First-principles data

At the DFT-HSE06 level, a defect pair of Mg substituting for Al and the O vacancy in corundum (Al$_{2}$O$_{3}$) (charge 0, spin 1/2, about C1 symmetry, nucleus: Al with 5 O at 1.79 to 1.98 Å, 3.72 Å from the atom with the most spin) (remark: the isotropic part lacks core polarization) shows a smallest-magnitude principal value of the ²⁷Al hyperfine tensor of 28.3 MHz, an aluminum-27 A-tensor principal value ranked second by magnitude of 28.4 MHz and a largest-magnitude principal value of the ²⁷Al hyperfine tensor of 46.1 MHz.